Calculated properties

With r²SCAN, we obtain for AgCoS2 (R-3m) a highest phonon frequency of 415 cm-1, a highest longitudinal phonon frequency at gamma of 408 cm-1, a mean phonon frequency of 245 cm-1, a Debye temperature of the mean phonon frequency of 469 K, a widest phonon gap of 0 cm-1 and a zero point energy of 45.5 meV/atom.
With r²SCAN, we obtain for Mg2TiSnO6 (R3) a highest phonon frequency of 772 cm-1, a highest longitudinal phonon frequency at gamma of 772 cm-1, a mean phonon frequency of 390 cm-1, a Debye temperature of the mean phonon frequency of 749 K, a widest phonon gap of 80 cm-1 and a zero point energy of 72.6 meV/atom.
Measurements on Ir (Fm-3m) find a Debye temperature of 425 K (A1). With r²SCAN, we obtain for Ir a highest phonon frequency of 197 cm-1, a mean phonon frequency of 145 cm-1, a Debye temperature of the mean phonon frequency of 279 K, a widest phonon gap of 0 cm-1, a zero point energy of 27.0 meV/atom and an isochoric specific heat at 298 K of 0.124 J/(g K).
With r2SCAN+rVV10, we obtain for In2S3 (Cmc21) a highest phonon frequency of 381 cm-1, a highest longitudinal phonon frequency at gamma of 381 cm-1, a mean phonon frequency of 193 cm-1, a Debye temperature of the mean phonon frequency of 371 K, a widest phonon gap of 12 cm-1 and a zero point energy of 36.0 meV/atom.
Calculations on NaZnHSe (R-3m) with r²SCAN yield a highest phonon frequency of 1676 cm-1, a mean phonon frequency of 343 cm-1, a Debye temperature of the mean phonon frequency of 659 K, a widest phonon gap of 872 cm-1, a zero point energy of 63.9 meV/atom and an isochoric specific heat at 298 K of 0.475 J/(g K).
With r2SCAN+U, we obtain for CaMg6VO8 (P4/mmm) a highest phonon frequency of 714 cm-1, a highest longitudinal phonon frequency at gamma of 705 cm-1, a mean phonon frequency of 367 cm-1, a Debye temperature of the mean phonon frequency of 705 K, a widest phonon gap of 0 cm-1 and a zero point energy of 68.3 meV/atom.
With r²SCAN, we obtain for B2C6Ca (Fmm2) a highest phonon frequency of 1461 cm-1, a highest longitudinal phonon frequency at gamma of 1461 cm-1, a mean phonon frequency of 764 cm-1, a Debye temperature of the mean phonon frequency of 1466 K, a widest phonon gap of 0 cm-1 and a zero point energy of 142.1 meV/atom.
With r²SCAN, we obtain for Ba3Er4O9 (R32) a highest phonon frequency of 687 cm-1, a highest longitudinal phonon frequency at gamma of 687 cm-1, a mean phonon frequency of 253 cm-1, a Debye temperature of the mean phonon frequency of 485 K, a widest phonon gap of 0 cm-1 and a zero point energy of 47.0 meV/atom.